DFT results

Compound	Symmetry	System	Functional	V/N [Å3/atom]
Fr4 Sb2 Zn1	R-3m	-	DFT-PBEsol	52.4
Ag4Al	Immm	-	DFT-PBEsol	16.3
Ba4Se3Te	Pmmm	-	MACE-MPA-0 (machine-learned potential)	38.9
Ge1 Si2 Sn2	R3m	-	hybrid DFT (HSE06)	26.2
Fe1 Ga1 Rh1 Zr1	F-43m	-0.75% (001) biaxial strain	hybrid DFT (HSE06)	14.4
Ba2 Mn1 O8 Re1 Sr1	R3m	-	DFT-PBEsol	15.5
Ti4 Zn1	I4/mmm	-	SevenNet-l3i5 (machine-learned potential)	16.7
monoclinic aluminum niobate	-	-2% (001) biaxial strain	DFT-PBEsol	11.4
Ge2 Pd5 Si3	P4/mmm	-	r2SCAN+rVV10	14.8
C1 Ge1 Si10	P3m1	-	BEEF-vdW	19.0
Ag1 Al4	I4/mmm	-	hybrid DFT (HSE06)	16.5
As4 Ga5 N1	I-4	-	GFN1-xTB (tight binding)	21.2